Calculated properties

r2SCAN+rVV10 with independent particles and HSE06's gap, at 800 nm gives CsLu3As2Se2 [No. 166] (gap: HSE06, wavelength: 800, thickness: 500) a real part of the refractive index at 800 nm (provided the direct gap exceeds the photon energy) of 3.31 and a birefringence Δn at 800 nm for a photon energy below the direct gap of 0.265.